Computed values

rhombohedral Sc₂GaAlO₆ (R3, no. 146), tin substitutional on aluminum, 1 out of 4 by DFT (PBEsol) => substitution energy 5.87 eV
orthorhombic PdAu₂In₃ (Cmmm, no. 65), platinum substitutional on palladium, 1 out of 6 by PET-OMAD-S (machine-learned potential) (remark: doubtful: it relaxed to a cell whose proportions differ from the given one's by over 8%) => substitution energy 0.31 eV
In2GaSb3 (Cm), As substituting for Sb (next to 2 Ga and 2 In), 1 in 15 by r2SCAN meta-GGA => substitution energy -0.14 eV
tetragonal YB₂C₂ (P4/mbm, no. 127), lanthanum substitutional on yttrium, 1 out of 8 by LAK (remark: doubtful: it includes the strain energy of another functional's geometry) => substitution energy 0.28 eV
monoclinic Sr₃P₄ (Cc, no. 9), sulfur substitutional on phosphorus (8-fold site), 1 out of 16 by DFT (PBE) (remark: doubtful: it includes the strain energy of another functional's geometry) => substitution energy -0.06 eV
GeSi4C4Sn (P3m1), B substituting for C (site 1 of 4), 1 in 12 by DFT (PBEsol) (remark: doubtful: it includes the strain energy of another functional's geometry) => substitution energy -0.16 eV
In3GaSe3S (P3m1), Ge substituting for Ga, 1 in 4 by PET-OMat-S+D3(BJ) (machine-learned potential) => substitution energy 1.17 eV
hexagonal Ge₃Si₃N₈ (P-6, no. 174), cerium substitutional on silicon, 1 out of 6 by DFT (PBE) (remark: doubtful) => substitution energy 1.84 eV